Compound	System	Theory	Remark	Site spin magnetisation (Voronoi-cell integration) [electrons]
diamond cubic Si	Ge–Zn defect pair (Ge_Si–Zn_Si), charge -1, spin 1/2, about Cs symmetry, nucleus: Ge with 3 Si at 2.38 to 2.39 Å and 1 Zn at 2.55 Å, part of the defect and with the most spin	PBEsol on HSE06 geometries	sensitive to the k-mesh	0.209